Formula & Symmetry & Method & Remark & Formation energy referenced to the P-4m2 phases of TaNbCo₂Si₂ and TaNbCo₂Ge₂ [meV/atom] \\
\hline
tetragonal Ta₂Nb₂Co₄Si₃Ge & I-42m & WC & doubtful: it includes the strain energy of another functional's geometry & -0.943 \\